gas-phase reaction e + AlClBr2 → AlClBr + Br⁺ + 2e by r²SCAN-D4//ωB97X-D3(BJ) (remark: not checked against measurements) → thermodynamic threshold (T = 0 K) 15.97 eV
indium gallium oxide (amorphous, 3 In per 1 Ga), In atom (bonded to 6 O; 2.76 Å from the defect) at interstitial H (charge -1; as a hydroxyl; nearest metals In at 2.6 Å, In at 2.8 Å, In at 2.8 Å, In at 2.9 Å and Ga at 3.0 Å) by r2SCAN (remark: not checked against measurements; a learned potential made the glass; the structure isn't a minimum in HSE06; it may ionize in a larger cell; metals trap two of the electrons, and in HSE06 such forms are almost never as stable as charge +1; includes a lasting rearrangement of the glass; without the cell's charged background, about 0.2 eV higher per unit of positive charge; with the core hole its sign may differ) → initial-state ΔBE(In 1s) vs. the In mean in the defect-free film 0.22 eV, ΔEB(In 1s, initial state) with respect to the same site in the defect-free cell 0.05 eV
monoclinic ZrO2 (space group P21/c, monoclinic), O self-interstitial, charge -1, spin 1/2, about C1 symmetry, nucleus: Zr with 8 O at 2.08 to 2.33 Å, 2.11 Å from the atom with the most spin by DD-PBE0 on HSE06 geometries (remark: this charge is never the stable one) → quadrupole interaction constant eQV_zz/h for zirconium-91 25.3 MHz, integrated spin magnetization in the atom's Voronoi volume -0.017 electrons
clean TiN (100) facet, reaction benzotriazole → C6H4N3* + H* (by N-H scission, with the H going to the surface's N), simulation cell cross-section 1.16 nm² by r²SCAN+rVV10 → transition-state Bader charge of the reacting Ti atom 1.88 e, transition-state Bader charge of the reacting H atom 0.48 e
aqueous conversion of [TiF2(OH)3(H2O)]⁻ (distorted octahedral, singlet) to [TiF2(OH)3]⁻ (trigonal bipyramidal, singlet), equation balanced using liquid H2O by PBE0-D3(BJ)/SMD//B3LYP-D4 with no outer waters (remark: not checked against measurements) → standard free energy change ΔG° at 25 °C -19.3 kJ/mol
gaseous La(SH)2, name: bis(sulfanyl)lanthanum by PBE0-D3(BJ)//ωB97X-D3(BJ) (remark: not checked against measurements) → vertical ionization energy 5.80 eV, ionization energy (adiabatic) 5.62 eV, vertical electron affinity 1.07 eV
gas-phase reaction Ge(Me-amd)2 + H2O → Ge(OH)(Me-amd) + HMe-amd, Me-amd: N,N'-dimethylacetamidinato by r²SCAN-D4//PBE0-D3(BJ) (remark: not checked against measurements) → reaction enthalpy at 298 K -14.8 kJ/mol
gaseous InH2(NHtBu), name: (tert-butylamido)dihydridoindium by CCSD(T)//ωB97X-D3(BJ) (remark: not checked against measurements) → vertical ionization energy 8.31 eV, ionization energy (adiabatic) 7.75 eV, AEA 0.41 eV, vertical detachment energy (VDE) of the anion 1.11 eV
clean W(110), trichloro(cyclopentadienyl)hafnium adsorbed on a full inhibitor layer of (dimethylamino)trimethylsilane (bound by SiMe3(NMe2) → SiC5H14N* + ½ H2; 2.0 per nm²), less one molecule per cell,, simulation cell cross-section 1.48 nm² by optB88-vdW//r²SCAN+rVV10 (remark: not checked against measurements) → molecular ΔE_ads (negative for binding) -2.79 eV
trimethylaluminium on clean Cu(111), adsorbed as the whole molecule, 1.14 per square nanometre by vdW-DF2 (remark: the same calculation in r2SCAN+rVV10 missed its lab check; counts from the monomer, though the vapour can be largely dimers) → E_ads (negative for stable adsorption) -0.45 eV
bulk ZrF4 (space group C2/c), etch reaction ZrF4(s) + pyridine(g) → ZrF4(py)(g) (py = pyridine) by rev-vdW-DF2//r²SCAN+rVV10 (remark: only r2SCAN+rVV10 has a lab check's verdict) → overall reaction energy, normalized per atom removed 0.89 eV
O substituting for one Al atom at a depth of 2.2 Å in Al/Rh-terminated RhAl(110), oxygen relaxes away from the ideal site by rev-vdW-DF2 (remark: this method missed its lab check on pure metals; metastable, as the impurity lies over 1 eV lower away from the site) → E_f(O_Al) referenced to H2O(g) − H2(g) and solid Al 5.53 eV, segregation energy E_seg with respect to the same type of site at a depth of 4.3 Å (negative if this site is favoured) 0.34 eV